According to HSE12, Pb3 Se1 Te2 (Pmmn, no. 59) has a computed band gap Eg of 1.14 eV. According to HSE06 hybrid DFT, Ba2 Ga1 In1 O5 (Ima2, no. 46) has a computed band gap Eg of 3.01 eV. According to HSE06 hybrid DFT, half-Heusler TiPtGe (F-43m) has a computed band gap Eg of 1.65 eV. At the DFT (PBEsol) level, the (110) surface of CoNiSi (Pnma) (4.4 Å film) shows a computed band gap Eg of 0.00 eV. At the HSE06 hybrid DFT level, the (11-20) surface of ScInSe2 (R3m) (9.6 Å film) shows a computed band gap Eg of 1.42 eV. According to DFT (PBEsol), a (110) thin film of Ag1 In1 La1 Sr1 (about 8 Å thick, with aluminum in place of the outermost indium) has a computed band gap Eg of 0.00 eV. At the HSE06 hybrid DFT level, O6 Sc3 Y1 (Pmn2_1, no. 31) shows a computed band gap Eg of 4.28 eV. At the HSE06 hybrid DFT level, the (100) face of B1 Br1 Cl4 La4 (C2/m, no. 12) (8.6 Å thick film) shows a computed band gap Eg of 0.00 eV. According to HSE06 hybrid DFT, the (110) surface of In2AsBi (I-42d) (6.9 Å film) has a computed band gap Eg of 0.63 eV. According to r²SCAN+SOC, the (11-20) face of Ba1 Cu2 Mg1 (R-3m, no. 166) (6.8 Å thick film) has a computed band gap Eg of 0.00 eV. At the DFT-LDA level, B1 Ir2 Zn2 (P4/mbm, no. 127) shows a computed band gap Eg of 0.00 eV. At the HSE06 hybrid DFT level, Ca2Pd2Bi (P4/mbm) shows a computed band gap Eg of 0.00 eV. At the HSE06@PBE level, YLuF6 (Fm-3m) shows a computed band gap Eg of 9.29 eV. At the HSE06 hybrid DFT level, the (101) face of In2 Mg1 Se4 (I-42m, no. 121) (20.7 Å thick film) shows a computed band gap Eg of 1.80 eV. According to HSEsol, the (11-20) surface of LaNiGa (P63/mmc) (6.4 Å film) has a computed band gap Eg of 0.00 eV. According to HSE06 hybrid DFT, the (100) face of Ag1 Cl5 K4 (I4, no. 79) (9.5 Å thick film) has a computed band gap Eg of 4.52 eV.